polar Pca2₁ Hf$_{0.5}$Zr$_{0.5}$O$_2$ containing Al on 6.25% of cation sites together with compensating O-site vacancies on 1.56% of O sites, epitaxial constraint: polar phase (111), biaxial strain +1%, orientation of lowest energy for this phase, 1 SQS, Hf$_{15}$Zr$_{15}$Al$_2$O$_{63}$ by r2SCAN+rVV10 => effective coordination number of aluminum 5.1, mean bond length around Al 1.914 Å, effective coordination number of hafnium 6.5, mean bond length around Hf 2.128 Å, effective coordination number of zirconium 6.5, mean bond length around Zr 2.138 Å
wurtzite AlN containing 33.3 at.% gadolinium relative to total cations, (0001) film, -2% biaxial strain, one Al$_{32}$Gd$_{16}$N$_{48}$ SQS by r2SCAN+rVV10 => effective coordination number of aluminum 3.9, mean bond length around Al 1.910 Å, effective coordination number of gadolinium 4.0, mean bond length around Gd 2.245 Å, effective coordination number of nitrogen 3.3, mean bond length around N 1.951 Å
rs-AlN with 33.3 cation% Er, 0 GPa, Al$_{32}$Er$_{16}$N$_{48}$ quasirandom supercell, single configuration by r2SCAN+rVV10 => effective coordination number of aluminum 4.8, mean bond length around Al 2.018 Å, effective coordination number of erbium 5.5, mean bond length around Er 2.307 Å, effective coordination number of nitrogen 4.5, mean bond length around N 2.079 Å
zinc blende Al0.75Sc0.25N with In on 12.5% of the cation sites, stress-free, one quasi-random Al30Sc12In6N48 cell by r2SCAN+rVV10 => effective coordination number of aluminum 4.0, mean bond length around Al 1.912 Å, effective coordination number of scandium 4.0, mean bond length around Sc 2.071 Å, effective coordination number of indium 4.0, mean bond length around In 2.133 Å
Zn-Hf co-doped wurtzite AlN with 16.7% Zn and 16.7% Hf on the cation sites, (0001) film, -2% biaxial strain, one Al$_{32}$Zn$_8$Hf$_8$N$_{48}$ SQS by r2SCAN+rVV10 => effective coordination number of aluminum 3.9, mean bond length around Al 1.882 Å, effective coordination number of zinc 3.9, mean bond length around Zn 2.017 Å, effective coordination number of hafnium 3.9, mean bond length around Hf 2.027 Å
NaCl-type AlN with 12.5% Zn and 12.5% Ti substitution on the cation sublattice, 0 GPa, Al$_{36}$Zn$_6$Ti$_6$N$_{48}$ quasirandom supercell, single configuration by r2SCAN+rVV10 => effective coordination number of aluminum 5.9, mean bond length around Al 2.032 Å, effective coordination number of titanium 5.8, mean bond length around Ti 2.051 Å, effective coordination number of zinc 5.9, mean bond length around Zn 2.130 Å
AlN with dual cation substitution by Zn (12.5%) and Hf (12.5%) in the layered-hexagonal (h-BN-type) phase, layers held planar, 0 GPa, Al$_{36}$Zn$_6$Hf$_6$N$_{48}$ quasirandom supercell, single configuration by r2SCAN+rVV10 => effective coordination number of aluminum 4.4, mean bond length around Al 1.949 Å, effective coordination number of hafnium 4.7, mean bond length around Hf 2.079 Å, effective coordination number of zinc 4.6, mean bond length around Zn 2.085 Å
NaCl-type AlN with 12.5% Ca and 12.5% Zr substitution on the cation sublattice, 0 GPa, Al$_{36}$Ca$_6$Zr$_6$N$_{48}$ quasirandom supercell, single configuration by r2SCAN+rVV10 => effective coordination number of aluminum 5.5, mean bond length around Al 2.055 Å, effective coordination number of zirconium 5.8, mean bond length around Zr 2.178 Å, effective coordination number of calcium 5.8, mean bond length around Ca 2.276 Å
lanthanum-doped AlN, hexagonal BN-like polymorph with planarity enforced, 16.7% cation-site doping, on a wurtzite-phase (0001) template at +2% epitaxial strain, single quasirandom Al$_{40}$La$_8$N$_{48}$ supercell by r2SCAN+rVV10 => effective coordination number of aluminum 3.6, mean bond length around Al 1.876 Å, effective coordination number of lanthanum 4.3, mean bond length around La 2.337 Å, effective coordination number of nitrogen 3.1, mean bond length around N 1.875 Å
Ca-Ti co-doped wurtzite AlN with 16.7% Ca and 16.7% Ti on the cation sites, (0001) film, -1% biaxial strain, one Al$_{32}$Ca$_8$Ti$_8$N$_{48}$ SQS by r2SCAN+rVV10 => effective coordination number of aluminum 3.9, mean bond length around Al 1.895 Å, effective coordination number of calcium 4.0, mean bond length around Ca 2.262 Å, effective coordination number of titanium 3.9, mean bond length around Ti 1.918 Å
rock-salt Al$_{0.67}$Sc$_{0.33}$N with 12.5% of the cations replaced by Zn and 4.17% of the N atoms removed for charge neutrality, 0 GPa, Al$_{26}$Sc$_{16}$Zn$_6$N$_{46}$ quasirandom supercell, single configuration by r2SCAN+rVV10 => effective coordination number of aluminum 5.5, mean bond length around Al 2.053 Å, effective coordination number of scandium 5.8, mean bond length around Sc 2.172 Å, effective coordination number of zinc 4.9, mean bond length around Zn 2.125 Å
wurtzite AlN containing 8.33 at.% lutetium relative to total cations, 0 GPa, Al$_{44}$Lu$_4$N$_{48}$ quasirandom supercell, single configuration by r2SCAN+rVV10 => effective coordination number of aluminum 4.0, mean bond length around Al 1.897 Å, effective coordination number of lutetium 4.0, mean bond length around Lu 2.136 Å, effective coordination number of nitrogen 3.9, mean bond length around N 1.905 Å
lanthanum-doped wurtzite AlN (8.33% of cation sites) with dopants only in alternate basal planes, no applied stress or strain, modeled with an Al$_{44}$La$_4$N$_{48}$ cell by r2SCAN+rVV10 => effective coordination number of aluminum 4.0, mean bond length around Al 1.904 Å, effective coordination number of lanthanum 4.2, mean bond length around La 2.321 Å, effective coordination number of nitrogen 3.7, mean bond length around N 1.908 Å
wurtzite AlN containing 4.17 at.% ytterbium relative to total cations, 0 GPa, Al$_{46}$Yb$_2$N$_{48}$ quasirandom supercell, single configuration by r2SCAN+rVV10 => effective coordination number of aluminum 4.0, mean bond length around Al 1.894 Å, effective coordination number of ytterbium 4.0, mean bond length around Yb 2.143 Å, effective coordination number of nitrogen 3.9, mean bond length around N 1.897 Å
wurtzite AlN with Li on 12.5% of the cation sites and Hf on 25% of the cation sites, stress-free, one quasi-random Al30Hf12Li6N48 cell by r2SCAN+rVV10 => effective coordination number of aluminum 3.9, mean bond length around Al 1.903 Å, effective coordination number of lithium 3.8, mean bond length around Li 2.080 Å, effective coordination number of hafnium 4.1, mean bond length around Hf 2.047 Å
layered hexagonal AlN constrained to remain unbuckled with Y/(total cations) = 8.33% and the dopants filling entire cation rows along the c direction, no applied stress or strain, modeled with an Al$_{44}$Y$_4$N$_{48}$ cell by r2SCAN+rVV10 => effective coordination number of aluminum 4.3, mean bond length around Al 1.950 Å, effective coordination number of yttrium 5.0, mean bond length around Y 2.176 Å, effective coordination number of nitrogen 4.3, mean bond length around N 1.961 Å
m-HfO$_2$ (space group P21/c) with substitutional Al at 6.25% and Si at 3.12% of cation sites plus charge-compensating vacancies at 1.56% of O sites, 0 GPa, Hf$_{29}$Al$_2$SiO$_{63}$ quasirandom supercell, single configuration by r2SCAN+rVV10 => effective coordination number of aluminum 5.3, mean bond length around Al 1.930 Å, effective coordination number of hafnium 6.4, mean bond length around Hf 2.111 Å, effective coordination number of silicon 4.0, mean bond length around Si 1.674 Å
P42/nmc HfO$_2$ containing 3.12 cation% Al, 3.12 cation% Gd and compensating vacancies on 1.56% of O sites, 0 GPa, Hf$_{30}$AlGdO$_{63}$ quasirandom supercell, single configuration by r2SCAN+rVV10 (remark: the tetragonal cell is distorted, and is tetragonal only on average) => effective coordination number of aluminum 4.0, mean bond length around Al 1.773 Å, effective coordination number of hafnium 6.6, mean bond length around Hf 2.130 Å, effective coordination number of gadolinium 7.5, mean bond length around Gd 2.339 Å
cubic (B1) Al$_{0.75}$Sc$_{0.25}$N with 4.17% cation-site Zn and 4.17% anion-site O substitution, 0 GPa, Al$_{34}$Sc$_{12}$Zn$_2$N$_{46}$O$_2$ quasirandom supercell, single configuration by r2SCAN+rVV10 => effective coordination number of aluminum 5.8, mean bond length around Al 2.054 Å, effective coordination number of scandium 5.9, mean bond length around Sc 2.153 Å, effective coordination number of zinc 5.8, mean bond length around Zn 2.136 Å
lanthanum-doped Al$_{0.75}$Sc$_{0.25}$N, hexagonal BN-like polymorph with planarity enforced, 8.33% cation-site doping, on a wurtzite-phase (0001) template at 0% epitaxial strain, single quasirandom Al$_{32}$Sc$_{12}$La$_4$N$_{48}$ supercell by r2SCAN+rVV10 => effective coordination number of aluminum 3.4, mean bond length around Al 1.852 Å, effective coordination number of lanthanum 4.2, mean bond length around La 2.265 Å, effective coordination number of scandium 4.0, mean bond length around Sc 2.039 Å
Al$_{0.67}$Sc$_{0.33}$N with 18.8% cation-site Ge doping compensated by 6.25% cation-site vacancies in the layered-hexagonal (h-BN-type) phase, layers held planar, 0 GPa, Al$_{20}$Sc$_{16}$Ge$_9$N$_{48}$ quasirandom supercell, single configuration by r2SCAN+rVV10 => effective coordination number of aluminum 4.3, mean bond length around Al 1.964 Å, effective coordination number of scandium 4.7, mean bond length around Sc 2.108 Å, effective coordination number of germanium 4.3, mean bond length around Ge 1.922 Å
layered hexagonal (held flat) Al0.75Sc0.25N with Ca on 18.8% of the cation sites and compensating vacancies on 6.25% of the N sites, stress-free, one quasi-random Al27Sc12Ca9N45 cell by r2SCAN+rVV10 => effective coordination number of aluminum 4.0, mean bond length around Al 1.950 Å, effective coordination number of calcium 4.4, mean bond length around Ca 2.321 Å, effective coordination number of scandium 4.6, mean bond length around Sc 2.120 Å
wurtzite-phase Al$_{0.75}$Sc$_{0.25}$N in which arsenic occupies 4.17% of the anion positions, 0 GPa, Al$_{36}$Sc$_{12}$N$_{46}$As$_2$ quasirandom supercell, single configuration by r2SCAN+rVV10 => effective coordination number of aluminum 3.8, mean bond length around Al 1.905 Å, effective coordination number of scandium 3.9, mean bond length around Sc 2.096 Å, effective coordination number of nitrogen 3.8, mean bond length around N 1.934 Å
Al$_{0.67}$Sc$_{0.33}$N with dual cation substitution by Mg (8.33%) and Ti (8.33%) in the layered-hexagonal (h-BN-type) phase, layers held planar, 0 GPa, Al$_{24}$Sc$_{16}$Ti$_4$Mg$_4$N$_{48}$ quasirandom supercell, single configuration by r2SCAN+rVV10 => effective coordination number of aluminum 4.5, mean bond length around Al 1.977 Å, effective coordination number of scandium 4.9, mean bond length around Sc 2.116 Å, effective coordination number of titanium 4.8, mean bond length around Ti 2.002 Å
In-Lu co-doped wurtzite AlN with 4.17% In and 4.17% Lu on the cation sites, 0 GPa, Al$_{44}$In$_2$Lu$_2$N$_{48}$ quasirandom supercell, single configuration by r2SCAN+rVV10 => effective coordination number of aluminum 4.0, mean bond length around Al 1.896 Å, effective coordination number of indium 4.0, mean bond length around In 2.112 Å, effective coordination number of lutetium 4.0, mean bond length around Lu 2.132 Å
antipolar orthorhombic (Pbca) HfO2 with Al on 3.12% of the cation sites, Sc on 3.12% of the cation sites and compensating vacancies on 1.56% of the O sites, stress-free, one quasi-random Hf30AlScO63 cell by r2SCAN+rVV10 => effective coordination number of aluminum 5.7, mean bond length around Al 1.950 Å, effective coordination number of hafnium 6.7, mean bond length around Hf 2.126 Å, effective coordination number of scandium 6.9, mean bond length around Sc 2.159 Å
wurtzite AlN with B on 16.7% of the cation sites, (0001) film at +2% biaxial strain, one quasi-random Al40B8N48 cell by r2SCAN+rVV10 => effective coordination number of aluminum 4.0, mean bond length around Al 1.895 Å, effective coordination number of boron 3.8, mean bond length around B 1.660 Å, effective coordination number of nitrogen 3.6, mean bond length around N 1.831 Å
Li-P co-doped wurtzite AlN with 8.33% Li and 8.33% P on the cation sites, 0 GPa, Al$_{40}$Li$_4$P$_4$N$_{48}$ quasirandom supercell, single configuration by r2SCAN+rVV10 => effective coordination number of aluminum 3.8, mean bond length around Al 1.873 Å, effective coordination number of lithium 3.7, mean bond length around Li 1.996 Å, effective coordination number of phosphorus 3.8, mean bond length around P 1.683 Å
gallium-doped Al$_{0.67}$Sc$_{0.33}$N, hexagonal BN-like polymorph with planarity enforced, 8.33% cation-site doping, on a wurtzite-phase (0001) template at -1% epitaxial strain, single quasirandom Al$_{28}$Sc$_{16}$Ga$_4$N$_{48}$ supercell by r2SCAN+rVV10 => effective coordination number of aluminum 3.4, mean bond length around Al 1.832 Å, effective coordination number of scandium 4.2, mean bond length around Sc 2.026 Å, effective coordination number of gallium 3.2, mean bond length around Ga 1.848 Å
wurtzite AlN with Zn on 16.7% of the cation sites and V on 8.33% of the cation sites, stress-free, one quasi-random Al36Zn8V4N48 cell by r2SCAN+rVV10 => effective coordination number of aluminum 3.9, mean bond length around Al 1.887 Å, effective coordination number of zinc 3.9, mean bond length around Zn 2.011 Å, effective coordination number of vanadium 3.9, mean bond length around V 1.819 Å
non-polar orthorhombic (Pbcn) HfO2 with Al on 12.5% of the cation sites and compensating vacancies on 3.12% of the O sites, with the dopants filling adjacent cation planes in turn, normal to the polar phase's a axis, no applied stress or strain, modeled with a Hf$_{28}$Al$_4$O$_{62}$ cell by r2SCAN+rVV10 => effective coordination number of aluminum 4.7, mean bond length around Al 1.866 Å, effective coordination number of hafnium 5.8, mean bond length around Hf 2.077 Å, effective coordination number of oxygen 2.8, mean bond length around O 2.046 Å
NaCl-type AlN with 12.5% Ca and 12.5% Si substitution on the cation sublattice, 0 GPa, Al$_{36}$Ca$_6$Si$_6$N$_{48}$ quasirandom supercell, single configuration by r2SCAN+rVV10 => effective coordination number of aluminum 5.6, mean bond length around Al 2.037 Å, effective coordination number of silicon 5.4, mean bond length around Si 1.925 Å, effective coordination number of calcium 5.9, mean bond length around Ca 2.234 Å